DFT results

Ca2N, thin (11-20)-oriented layer, approximately 7 Å thick, with Mg on the outermost Ca sites | LDA | WF 3.26 eV
orthorhombic MgNi5(010) [No. 65], thickness t = 10.7 Å | PET-OMat-S (machine-learned potential) | surface formation energy 2.38 J/m²
tetragonal Hf2ZrNi(110) [No. 123], thickness t = 4.5 Å | HSE06 | calculated E_g 0.00 eV
monoclinic Cd3HgSeTe3(010) [No. 8], thickness t = 11.3 Å | r2SCAN | calculated E_g 1.27 eV
monoclinic Hf5TiSi6 [No. 5] | PBEsol+DMFT | largest lasting magnetic moment of any d shell in the paramagnetic regime 0.079 μ_B | largest unscreened (instantaneous) d-shell local moment 1.626 μ_B | ratio of the quasiparticle effective mass to the band mass 1.037
tetragonal Ru2Ni3PtAl6 [No. 123], Ge replacing Al (site 1 of 3), doped with 8.33% germanium | r2SCAN | near-Fermi-level density of states (DOS, window half-width ≈ 0.4 eV) 0.395 states/eV per atom
trigonal CaAg2Se2(11-20) [No. 164], thickness t = 4.3 Å | HSE06 | calculated E_g 2.15 eV
rhombohedral Tl2MnSnCl6(11-20) [No. 148], thickness t = 14.8 Å | r²SCAN+rVV10 (remark: not the ground state) | net magnetization 0.50 Bohr magnetons per atom
tetragonal Y3AgZn2(101) [No. 123], thickness t = 6.7 Å | MS-B86bl | near-Fermi-level density of states (DOS, window half-width ≈ 0.2 eV) 1.126 states/eV per atom
orthorhombic Sc2S3 [No. 70], Te replacing S (site 1 of 2), 1 of 24 replaced | DD-r²SCANH | calculated maximum gap around the Fermi energy 1.854 eV | calculated ε(lowest unoccupied) − ε(highest occupied) 1.854 eV; vs experimental value: undoped Sc2S3 (Fddd): band gap 2.8 eV
tetragonal SrCuO2, Y replacing Sr, 1 of 8 replaced | BEEF-vdW (remark: doubtful: it includes the strain energy of another functional's geometry) | substitution energy E_sub -2.52 eV
monoclinic In3SbS6(010) [No. 11], thickness t = 7.7 Å | r2SCAN | electron affinity (EA) 4.18 eV
Ba4SrSn3O12 [Im-3m], neutral O vacancy (next to 1 Sn), 40-atom cell, from the pure elements | r2SCAN | defect formation enthalpy ΔH_f -0.29 eV
Y2Pd2Al [P4/mbm], (101) surface, 11.7 Å film | SCAN+rVV10 | calculated E_g 0.00 eV
arsenopyrite-type FeAsTe(010), thickness t = 9.1 Å | PBEsol | WF 4.98 eV
HgI2 [I41/amd], sheet, 2 layers | TASK | ionization potential (IP) 6.68 eV
U2PtC2 [I4/mmm] | r2SCAN | near-Fermi-level density of states (DOS, window half-width ≈ 0.2 eV) 0.730 states/eV per atom | spin polarization near the Fermi level 39.26 % | largest atomic spin magnetic moment 1.505 μ_B
rhombohedral NdTlSe2(11-20) [No. 166], thickness t = 4.2 Å | MS0 (remark: not the ground state) | surface formation energy 0.50 J/m²
monoclinic Ga3Al2P4Sb(010) [No. 8], thickness t = 7.9 Å | HSE06 | ⟨d_NN⟩ 2.365 Å | slab thickness between the outermost nuclei 6.970 Å | shortest interatomic distance d_min 2.318 Å
trigonal ZrTaCSn(10-10) [No. 164], thickness t = 11.4 Å | r²SCAN+D3(BJ) | near-Fermi-level density of states (DOS, window half-width ≈ 0.2 eV) 0.583 states/eV per atom
orthorhombic MoSTe [No. 59], freestanding sheet, layer count 1 | HSE06+D3 | ⟨d_NN⟩ 2.484 Å | out-of-plane distance between the outermost atoms 3.685 Å | a 3.312 Å | b-axis length 5.690 Å
cubic TiCr2 [No. 227], Ir replacing Cr, 1 of 16 replaced | PBEsol | near-Fermi-level density of states (DOS, window half-width ≈ 0.4 eV) 0.732 states/eV per atom
CaBiO2I [I4mm], (100) surface, 4.0 Å film | HSE06 | ionization potential (IP) 6.11 eV
orthorhombic Sr3SnGe2F18 [No. 71] | HSE03 (remark: doubtful: it includes the strain energy of another functional's geometry) | energy of mixing ΔE_mix (reference states: SrSnF6 and SrGeF6, both in space group Fm-3m) 4.093 meV atom⁻¹
monoclinic RuSe2 [No. 12], freestanding sheet, layer count 1 | rev-vdW-DF2 | calculated E_g 0.51 eV; vs experimental value: bulk RuSe2 (Pa-3): band gap 0.9 eV
orthorhombic Rb2Co2NiS4(110) [No. 69], thickness t = 9.8 Å | vdW-DF2 | electron affinity (EA) 3.98 eV
cubic Pa3As4 [No. 220] | r²SCAN+D4+SOC | near-Fermi-level density of states (DOS, window half-width ≈ 0.4 eV) 1.789 states/eV per atom
monoclinic CaLa2ZrO6 [No. 14] | HSEsol | calculated maximum gap around the Fermi energy 6.093 eV | calculated ε(lowest unoccupied) − ε(highest occupied) 6.093 eV
monoclinic Cs2SnHg2Te4(010) [No. 12], thickness t = 9.4 Å | HSE06 | surface formation energy 0.15 J/m²
cubic AgAt(110) [No. 216], thickness t = 11.7 Å | HISS (remark: doubtful: the cells may differ in a second way, such as a distortion that only some of them made, so their differences needn't come from the stated change) | electron affinity (EA) 4.50 eV
tetragonal RuRh3(110) [No. 123], thickness t = 5.7 Å | r2SCAN | WF 4.90 eV
SbSeCl, S replacing Cl in a sheet, 1 of 12 replaced | r²SCAN+D3(BJ) (remark: doubtful) | WF 5.83 eV